Q: What does ωB97M-V//ωB97X-D3(BJ) give for the gas-phase dissociative ionization e⁻ + BH2(CO) → BH(CO) + H⁺ + 2 e⁻ (remark: not checked against measurements)?
A: The thermodynamic threshold energy at 0 K is 17.27 eV.

Task: estimate the ωB97M-V//ωB97X-D3(BJ) result for the gas-phase electron-impact dissociative ionization La(SH)3 + e⁻ → SH⁺ + La(SH)2 + 2e⁻ (remark: not checked against measurements).
Answer: thermodynamic threshold energy at 0 K 14.54 eV